Computed values

gas-phase reaction of MoBr4 with NH3 giving the oxidative-addition product MoH(NH2)Br4; PW6B95-D3(BJ)//ωB97X-D3(BJ) (remark: the same calculation in ωB97M-V missed its lab check on activation energies); enthalpy of activation at 298 K (singlet pathway, from separated reactants): 159.3 kJ mol⁻¹
the gas-phase reaction MoF6 + Si(OH)(NH2)3 → Mo(OSi(NH2)3)F5 + HF, second reactant: a molecular model of a silanol on nitride; surface modeled: silicon nitride; PBE0-D3(BJ)//ωB97X-D3(BJ) (remark: not checked against measurements); enthalpy of activation at 298 K (singlet pathway, from separated reactants): 34.5 kJ mol⁻¹